DFT results

RhPd3Te6 [R3], neutral Te vacancy (site 1 of 2), 30-atom cell, from the pure elements by optB88-vdW (remark: doubtful: it includes the strain energy of another functional's geometry) -> energy of formation 0.9 eV
NiHfAs2 [P4/nmm], (100) surface, 3.8 Å film by r²SCAN -> computed electronic band gap 0.0 eV
IrAu2Zn5 [C2/m], neutral B interstitial, 32-atom cell, from the pure elements by GGA-PBEsol -> energy of formation 1.4 eV
Pt₂SSe₂Te [Cm, #8], point defect Sb(Te) (site 2 of 2), doped with 25% antimony by HSE06+D3(BJ) -> density of states within about 0.4 eV of the Fermi energy 0.131 states/eV per atom
ordered Ta₀.₁₂₅Nb₁.₈₇₅C [Cm, #8] by r²SCAN -> length of lattice vector a 9.949 Å, b lattice parameter 6.188 Å, c 10.96 Å
CaMg₄Rh [Pmma, #51] by r²SCAN -> length of lattice vector a 8.684 Å, b lattice parameter 4.214 Å, c 7.545 Å
(010) La₂Mn₂CGe₂ surface [C2/m, #12], 8.2-Å-thick slab by HSE (remark: doubtful) -> work function φ 3.6 eV
(101̄0) Y₂Co₃Ge surface [P6₃/mmc, #194], 13.4-Å-thick slab by GGA-PBEsol -> work function φ 3.0 eV
Mg₄La₂IrRh [Amm2, #38], point defect Li(Mg) (next to 2 Ir, 5 La, 4 Mg and 1 Rh), 1 out of 12 by GGA-PBEsol -> density of states within about 0.4 eV of the Fermi energy 0.645 states/eV per atom
(110) ZrNbMn₂ surface [P4/mmm, #123], 4.3-Å-thick slab by optPBE-vdW -> work function φ 4.2 eV
NaLiMn₂Cl₆ [R3, #146] by GGA-PBEsol -> cell volume per atom 21 Å³/atom
YScCSe [P63mc] by GGA-PBEsol -> cell volume per atom 18 Å³/atom
(112̄0) RbKCd₂As₂ surface [P3̄m1, #164], 4.5-Å-thick slab by HISS -> electron affinity (EA) 1.4 eV
(112̄0) wurtsalt ZnZrN₂ surface [P3m1, #156], 6.5-Å-thick slab by r2SCAN+rVV10 -> E_vac − E_VBM 4.6 eV
(110) Ti₃RhZn₂ surface [P4mm, #99], 6.6-Å-thick slab by r2SCAN+D3(BJ) -> surface energy per unit area 2.3 J/m2
TiSnS₄ [P3̄m1, #164], point defect V(S)⁰ (site 1 of 4), supercell of 36 atoms by r²SCAN -> computed energy of the lowest unoccupied state relative to the highest occupied state 0.000 eV
MgHf₅Ni₆ [Immm, #71] by TM -> computed electronic band gap 0.0 eV
Y₆TaNbO₁₄ [C2, #5] by OFR2 -> ΔE_f -3.5 eV atom⁻¹
CaTi₃Bi₄ [Fmmm, #69], vanadium incorporated on the Ti sublattice (site 2 of 2), 1 out of 12 by r²SCAN -> substitution energy E_sub 1.0 eV
CdGa2HfO6 [P-3m1], (10-10) surface, 5.9 Å film by HSE -> mean NN distance 1.930 Å, geometric slab thickness excluding atomic radii 5.100 Å, closest atom–atom distance 1.751 Å
ScZrS [P4/nmm, #129], point defect Sc(S)⁰, 24-atom cell, μ_i = μ_i(pure element) by TM (remark: doubtful: it includes the strain energy of another functional's geometry) -> energy of formation 5.2 eV
MgGa [Cmcm], (010) surface, 9.8 Å film by r²SCAN -> mean NN distance 2.713 Å, geometric slab thickness excluding atomic radii 7.332 Å, closest atom–atom distance 2.643 Å
RuNi₂Cu [P4/mmm, #123] by MACE-MPA-0 (machine-learned potential) -> ΔE_f 0.1 eV atom⁻¹
BeZn₄S₅ [R3m, #160] by HISS -> electron effective mass m* 0.23 m_0
YAsS4 [P-1], sheet, 1 layer by r2SCAN+D3(BJ) -> electron affinity (EA) 4.9 eV
MgPbSSe [P6̄m2, #187], point defect S(Se)⁰, 32-atom cell, μ_i = μ_i(pure element) by rVV10 -> energy of formation -0.5 eV
InGeGaTe3 [P3m1], Si substituting for Ga, 1 in 4 by LDA (remark: doubtful) -> density of states within about 0.4 eV of the Fermi energy 0.364 states/eV per atom
rhombohedral lithium niobate [R3c, #161] by r2SCAN+rVV10 -> computed largest energy gap near the Fermi level 4.012 eV, computed energy of the lowest unoccupied state relative to the highest occupied state 4.012 eV; vs observed: band gap 4.19 eV (ultraviolet reflectivity)
Zr₃AlN₂ [P6₃/mmc, #194] by optPBE-vdW -> density of states within about 0.4 eV of the Fermi energy 0.452 states/eV per atom
(100) TiFePt₂ surface [I4/mmm, #139], 3.8-Å-thick slab by PBEsol+DMFT -> largest long-lived d-shell local moment in the paramagnetic state 2.696 μB, largest instantaneous d-shell magnetic moment 2.851 μB
CaIr₄Si₂ [P4₂/mnm, #136] by GGA-PBEsol -> cell volume per atom 16 Å³/atom
YScGa [P4/nmm] by PET-MAD-S 1.6 (machine-learned potential) -> cell volume per atom 25 Å³/atom